monoclinic Hf$_{3}$Zr$_{3}$N$_{6}$S$_{2}$O [Cm] was studied in DFT (PBEsol), where its E$_{form}$ equals -1.89 eV per atom.

Within WC, orthorhombic ordered NbAs$_{0.5}$P$_{0.5}$ [Imm2] (remark: doubtful: it includes the strain energy of another functional's geometry) is found to have an E$_{form}$ of -0.89 eV per atom.